First-principles data

GGA-PBE predicts that trilithium phosphide in P6/mmm (remark: doubtful) has a lowest optical-branch frequency at the BZ center (negative for an imaginary mode) of 91.17 cm-1.
DFT-LDA predicts that α-PdTi has a lowest optical-branch frequency at the BZ center (negative for an imaginary mode) of 84.89 cm-1.
GGA-PBEsol gives Heusler MgNi2In in Fm-3m a lowest optical-branch frequency at the BZ center (negative for an imaginary mode) of 138.7 cm-1.
GGA-PBEsol predicts that 4H-zinc monoselenide in P63mc has a lowest optical-branch frequency at the BZ center (negative for an imaginary mode) of 43.85 cm-1.
non-SCC DFTB (tight binding) predicts that 2H-carborundum in P63mc (-0.5% uniaxial strain along [0001]) has a lowest optical-branch frequency at the BZ center (negative for an imaginary mode) of 274.1 cm-1.
GGA-PBEsol gives Al2Ni in Fm-3m a lowest optical-branch frequency at the BZ center (negative for an imaginary mode) of 277.7 cm-1.
GGA-PBEsol predicts that C11b molybdenum digermanide has a lowest optical-branch frequency at the BZ center (negative for an imaginary mode) of 195.2 cm-1.
GGA-PBE gives Li3PS4 in I-42m (at 2.5 GPa) a lowest optical-branch frequency at the BZ center (negative for an imaginary mode) of 91.53 cm-1.
revPBE+D3(BJ) gives β-tritin tetranitride a lowest optical-branch frequency at the BZ center (negative for an imaginary mode) of -105.0 cm-1.
r2SCAN meta-GGA predicts that Zr2CSn MAX phase in P63/mmc has a lowest optical-branch frequency at the BZ center (negative for an imaginary mode) of 68.27 cm-1.
PBE+D3(BJ) gives lithium indate in R-3m a lowest optical-branch frequency at the BZ center (negative for an imaginary mode) of 131.2 cm-1.
PET-MAD-S 1.6+D3(BJ) (machine-learned potential) predicts that a sheet of HfSTe has a lowest optical-branch frequency at the BZ center (negative for an imaginary mode) of 70.13 cm-1.
GFN1-xTB (tight binding) predicts that AlIn5N6 in Cm has a lowest optical-branch frequency at the BZ center (negative for an imaginary mode) of 68.12 cm-1.
GGA-PBE gives AlAsB2P2 in P3m1 a lowest optical-branch frequency at the BZ center (negative for an imaginary mode) of 102.7 cm-1 and a ⟨ε∞⟩ of 10.15.
PET-OMat-S (machine-learned potential) predicts that Ag2CdPb in F-43m has a lowest optical-branch frequency at the BZ center (negative for an imaginary mode) of 54.65 cm-1.
BLYP gives CaSb2Zr in R-3m a lowest optical-branch frequency at the BZ center (negative for an imaginary mode) of 99.67 cm-1.
GGA-PBE gives beta-gallium mononitride (+2.4% uniaxial strain along [001], other dimensions held) a lowest optical-branch frequency at the BZ center (negative for an imaginary mode) of 492.9 cm-1.
CHGNet 0.3.0 (machine-learned potential) gives CdNiO2 in R-3m a lowest optical-branch frequency at the BZ center (negative for an imaginary mode) of 87.00 cm-1.
PET-OMat-S (machine-learned potential) predicts that CoLi6MnN4 in I222 has a lowest optical-branch frequency at the BZ center (negative for an imaginary mode) of 117.9 cm-1.
GGA-PBEsol predicts that moganite (silicon(IV) oxide) has a lowest optical-branch frequency at the BZ center (negative for an imaginary mode) of 51.91 cm-1, a ⟨ε∞⟩ of 2.458 and a direction-averaged n(0) of 1.568. In experiments on SiO2 (amorphous), the electronic permittivity is 2.15 (high-frequency dielectric constant). In experiments on SiO2 (amorphous, fused silica glass), the refractive index is 1.458 (at 589 nm).
Stillinger-Weber (force field) predicts that SSeZn2 in P3m1 (+2% uniaxial strain along [11-20]) has a lowest optical-branch frequency at the BZ center (negative for an imaginary mode) of 97.17 cm-1.
rev-vdW-DF2 predicts that 3R-tantalum disulphide in R3m (at 2 GPa) has a lowest optical-branch frequency at the BZ center (negative for an imaginary mode) of 232.7 cm-1.
PET-OMat-S (machine-learned potential) gives Ge3Ta2W in Cmcm a lowest optical-branch frequency at the BZ center (negative for an imaginary mode) of -84.66 cm-1.
GGA-PBE predicts that AlCu2InSe4 in P-3m1 has a lowest optical-branch frequency at the BZ center (negative for an imaginary mode) of 11.16 cm-1.
r2SCAN meta-GGA predicts that Al2O6ScY in Imm2 has a lowest optical-branch frequency at the BZ center (negative for an imaginary mode) of -70.61 cm-1, a ⟨ε∞⟩ of 4.048 and a direction-averaged n(0) of 2.012.
PET-OMat-S (machine-learned potential) predicts that N4RuW3 in P3m1 has a lowest optical-branch frequency at the BZ center (negative for an imaginary mode) of 42.77 cm-1.
GGA-PBEsol gives Ge4Si3Sn in P-43m a lowest optical-branch frequency at the BZ center (negative for an imaginary mode) of 68.05 cm-1.
GGA-PBE predicts that In4Al4P4Sb3As in R3m (+1% biaxial strain in the (0001) plane) has a lowest optical-branch frequency at the BZ center (negative for an imaginary mode) of 48.25 cm-1.
r2SCAN meta-GGA gives anatase titanium(IV) oxide in I41/amd (-3% biaxial strain in the (100) plane) a lowest optical-branch frequency at the BZ center (negative for an imaginary mode) of 86.05 cm-1.
GGA-PBE gives As2Li3Na3 in P3m1 a lowest optical-branch frequency at the BZ center (negative for an imaginary mode) of 50.91 cm-1.
EAM (force field) predicts that Co3Pd3Pt2 in P4mm has a lowest optical-branch frequency at the BZ center (negative for an imaginary mode) of 90.09 cm-1.
GGA-PBEsol gives AlN2Sc in P3m1 (at 10 GPa) a lowest optical-branch frequency at the BZ center (negative for an imaginary mode) of 133.0 cm-1, a ⟨ε∞⟩ of 6.216, a direction-averaged n(0) of 2.493 and an optical anisotropy Δn (ne − no) of 0.136.